Calculated properties

Q: What does PBEsol give for Pt$_{2}$Pd$_{9}$Cu intermetallic (#123)?
A: The density of states within about 0.4 eV of the Fermi level is 1.506 states/eV per atom.

Q: What does TM give for S$_\text{C}^{×}$ in V$_{2}$CS$_{2}$ (#164) (periodic cell with 35 atoms)?
A: The density of states within about 0.4 eV of the Fermi level is 0.443 states/eV per atom.

Q: What does r2SCAN give for Sr$_{2}$Rh$_{4}$InAs$_{3}$ (strontium rhodium indium arsenide) (#21)?
A: The density of states within about 0.4 eV of the Fermi level is 0.568 states/eV per atom.

Task: estimate the HSE12 result for IrPtGe2 (P21/m).
Answer: density of states within about 0.4 eV of the Fermi level 0.124 states/eV per atom

Q: What does r2SCAN give for Pd$_\text{P}^{×}$ in BaPd$_{4}$BiP$_{2}$ (barium palladium bismuth phosphide) (#123) (periodic cell with 32 atoms)?
A: The density of states within about 0.4 eV of the Fermi level is 0.574 states/eV per atom.

Task: estimate the PBEsol result for Mo$_{5}$Ge$_{3}$ (molybdenum germanide) (#15).
Answer: density of states within about 0.4 eV of the Fermi level 0.691 states/eV per atom

Task: estimate the LDA (VWN) result for Pb$_\text{Tl}$ in AgCuTl$_{2}$Cl$_{6}$ (silver copper thallium chloride) (#139) (1 in every 8 substituted).
Answer: density of states within about 0.4 eV of the Fermi level 0.256 states/eV per atom

Q: What does optB88-vdW give for Sn$_\text{Se}$ (site 2 of 2) in 4Hb-TaSe$_{2}$ (#194) (1 in every 24 substituted)?
A: The density of states within about 0.4 eV of the Fermi level is 0.563 states/eV per atom.

Task: estimate the r²SCAN+D3(BJ) result for Mn$_\text{Sb}$ (6-fold site) in YSb$_{4}$Te$_{7}$ (#164) (1 in every 12 substituted).
Answer: density of states within about 0.4 eV of the Fermi level 0.372 states/eV per atom, spin polarisation near the Fermi level -0.03 %, net spin moment of the cell 4.987 μB and largest spin moment on one atom 4.352 μB

Task: estimate the PBEsol result for V$_\text{Ir}^{×}$ in Ca$_{5}$Ir$_{2}$Bi intermetallic (#69) (periodic cell with 32 atoms).
Answer: density of states within about 0.4 eV of the Fermi level 0.463 states/eV per atom

Q: What does LDA give for Ti$_{4}$C$_{2}$GeSn (#187)?
A: The density of states within about 0.4 eV of the Fermi level is 0.450 states/eV per atom.

Q: What does PBEsol give for Co substituting for Al in Nb4AlC3 (P63/mmc) (25% Co)?
A: The density of states within about 0.4 eV of the Fermi level is 0.367 states/eV per atom, the spin polarisation near the Fermi level is -3.35 %, the net spin moment of the cell is 0.380 μB and the largest spin moment on one atom is 0.409 μB.

Q: What does EV93 give for Co substituting for Cu in Sc4Rh2AuCu (R-3m) (1 in 4)?
A: The density of states within about 0.4 eV of the Fermi level is 0.643 states/eV per atom.

Task: estimate the GFN1-xTB (tight binding) result for Se$_\text{S}^{×}$ (site 2 of 6) in VMo$_{3}$S$_{6}$Se$_{2}$ (#6) (periodic cell with 24 atoms) (remark: doubtful: it relaxed to a cell whose proportions differ from the given one's by over 8%).
Answer: density of states within about 0.4 eV of the Fermi level 0.532 states/eV per atom

Task: estimate the r2SCAN result for Sc$_{4}$GeN$_{3}$ (#194).
Answer: density of states within about 0.4 eV of the Fermi level 0.170 states/eV per atom

Task: estimate the PBEsol result for W$_\text{Ta}$ (site 2 of 2) in Ta$_{3}$Ti$_{2}$VC$_{6}$ (tantalum titanium vanadium carbide) (#2) (1 in every 6 substituted).
Answer: density of states within about 0.4 eV of the Fermi level 0.361 states/eV per atom